Calculated properties

Crystal	Symmetry	Functional	Density of states N(E) averaged over approximately EF ± 0.2 eV [states/eV per atom]
IrNiSi	P4/nmm	TPSS	0.786